Q: What does HSE06 on r2SCAN geometries give for SnO2 (P42/mnm) with Cl on 3.12% of the O sites (1.7×10²¹ cm⁻³) (periodic array of neutral dopants, at the undoped r2SCAN lattice, site symmetry mm2, no spin-orbit coupling) (remark: this method missed its lab check; another form is close in energy, and other methods may prefer it)?
A: The Fermi level relative to the valence band maximum is 4.303 eV, the energy upshift ΔE of the fundamental absorption edge is 1.712 eV, the electron optical mass is 0.431 m₀ and the unscreened plasma energy ħω_p is 2.35 eV.

Task: estimate the collision-limit rate theory on CCSD(T)//ωB97X-D3(BJ) result for the gas-phase ligand-exchange reaction NbBr5 + AlI3 → NbBr4I + AlBrI2 (remark: not checked against measurements; no saddle was found, and the real rate may be far lower).
Answer: log10 k_∞ at 100 °C (upper limit, k_∞ in cm³ molecule⁻¹ s⁻¹) -9.8, log10 k_∞ at 200 °C (upper limit, k_∞ in cm³ molecule⁻¹ s⁻¹) -9.8, log10 k_∞ at 300 °C (upper limit, k_∞ in cm³ molecule⁻¹ s⁻¹) -9.8 and log10 k_∞ at 400 °C (upper limit, k_∞ in cm³ molecule⁻¹ s⁻¹) -9.7

Q: What does PBE0-D3(BJ)//ωB97X-D3(BJ) give for electron-impact dissociative attachment of ZrOF2 gas forming ZrOF and F⁻ (remark: not checked against measurements)?
A: The 0 K thermochemical limit for the reaction is 3.13 eV.

Task: estimate the r2SCAN+rVV10 result for the etch step (*O)2SiF2 + H2S(g) → (*O)SiF2(SH) + *OH (H2S breaking the Si-O back bond) on low-quartz SiO2 (0001) surface covered with geminal silanols at 9.7 OH groups per nm² (simulation cell of 1.44 nm²).
Answer: change in zero-point energy from the adsorbed reactant to the transition state -0.06 eV, change in zero-point energy from the separated reactants to the transition state 0.01 eV, zero-point vibrational energy (ZPVE) correction to the pre-reaction adsorption energy 0.06 eV and ZPE correction to the reaction energy (separated reactants → product) 0.13 eV

Q: What does PBEsol (partly with r2SCAN force constants) + T-matrix and Boltzmann transport give for the point defect F_O in rutile tin dioxide (defects of charge +1 at 1 × 10²⁰ cm⁻³, no scattering by free electrons or holes) (remark: the same calculation in r2SCAN missed its lab check on dopants that give free carriers; the defect's scattering is probably a little low)?
A: The average phonon-defect scattering rate at 1.5 THz is 0.24 ns⁻¹, the average phonon-defect scattering rate at 2 THz is 1.1 ns⁻¹, the average phonon-defect scattering rate at 3 THz is 16 ns⁻¹, the average phonon-defect scattering rate at 4 THz is 11 ns⁻¹, the average phonon-defect scattering rate at 6 THz is 38 ns⁻¹ and the average phonon-defect scattering rate at 8 THz is 39 ns⁻¹.

Task: estimate the r2SCAN result for S on As's site next to Si on As's site in zinc-blende GaAs (F-43m) (charge 0, Cs symmetry, atom: the defect's S, with 4 Ga as neighbours).
Answer: highest local vibrational mode (LVM) frequency with only this atom allowed to move 244 cm-1, middle principal Einstein frequency of the atom with the rest of the lattice held fixed 237 cm-1 and lowest principal Einstein frequency of the atom with the rest of the lattice held fixed 224 cm-1

Task: estimate the optB88-vdW//rev-vdW-DF2 result for the reaction Hhfac* → hfac* + H* on Al-terminated θ-CuAl2(001) (Hhfac: hexafluoroacetylacetone (enol), hfac: hexafluoroacetylacetonate) (remark: the same calculation in rev-vdW-DF2 missed its lab check).
Answer: activation barrier relative to the adsorbed reactant 0.82 eV and saddle-point energy with respect to the gaseous reactant -2.46 eV

Q: What does optB88-vdW//rev-vdW-DF2 give for the CH3NH* → CH3N* + H* step on the Si-terminated IrSi(011) slab (axes b < a < c) (remark: the same calculation in rev-vdW-DF2 missed its lab check)?
A: The activation barrier relative to the adsorbed reactant is 1.58 eV.

Task: estimate the rev-vdW-DF2 result for an ordered monolayer of the phosphonic acid C18H39O3P (R-PO(OH)2 → RPO3H* + H*, R = octadecyl, H* on a surface anion) on adsorbate-free anatase TiO2(101) (molecules packed at 5.17 per nm², 2 to a cell) (remark: this kind of calculation missed its lab check; such tilts were far too large; protons moved, so the layer isn't quite the equation's product).
Answer: average angle between the molecular tails and the surface normal 26.5 deg

Task: estimate the harmonic transition-state theory on r2SCAN+rVV10//rev-vdW-DF2 result for decomposition of adsorbed HCOOH to adsorbed HCO and adsorbed OH on Ir(111) with 11.6 preadsorbed F atoms per nm² (in-plane cell area 1.03 nm²) (remark: the same calculation in rev-vdW-DF2 missed its lab check on clean surfaces' barriers; any barrier to entering the layer is left out).
Answer: common logarithm of the reaction probability per surface collision from the gas phase at 300 °C, layer blocking not included 0.0

Q: What does transition-state theory on rev-vdW-DF2//r2SCAN+rVV10 give for MoCl5 adsorbed on a full inhibitor layer of isopropanol (bound by iPrOH → C3H7O* + ½ H2; 4.0 per nm²), less one molecule per cell, on bare W(110) (1.48 nm² cell) (remark: not checked against measurements; its electronic state is in doubt; with estimated vibrations)?
A: The Arrhenius parameter E_a of molecular desorption at 400 °C is 4.54 eV, the log10 of the molecular desorption rate constant in s⁻¹ at 250 °C is -25.1, the log10 of the molecular desorption rate constant in s⁻¹ at 400 °C is -15.3 and the log10 of the molecular desorption rate constant in s⁻¹ at 550 °C is -9.2.

Task: estimate the r2SCAN+rVV10 result for a 4-atom Au cluster on bare TiN(100) (lowest heaped or upright form).
Answer: minimum intra-cluster Au-Au bond length 2.51 Å, nearest-neighbour distance to surface N 2.11 Å, Bader net charge on the supported cluster (positive = electron-deficient) -1.22 e, sum of the Hirshfeld spin moments of the cluster atoms 0.0 Bohr magnetons and adhesion energy from a single-point free-cluster reference at the supported geometry (positive if bound) 5.89 eV